First-principles data

- Al3Ga2N8Sc3 (No. 156), neutral vacant gallium site (Va_Ga) (site 1 of 2), 64-atom supercell: BLYP (remark: doubtful: the moment doesn't fit the electron count, so bands are partly filled on this k-mesh) net spin moment of the cell 1.927 μB, largest spin moment on one atom 0.414 μB
- Na2NiO2 (No. 36), chromium at the nickel position (Cr_Ni), 1 in every 6 substituted: DFT (r2SCAN) net spin moment of the cell 4 μB